Calculated properties

At the DFT (PBEsol) level, AlCoPtTi [I-4m2] shows an incompressibility of 206 GPa.
According to DFT (r2SCAN), LuO8Y3 [Cm] has a max. Γ phonon freq. (computed cell) of 911.4 1/cm and a ΔH_mix relative to YO2 (C2/m) and LuO2 (C2/m) of 2.751 meV/atom.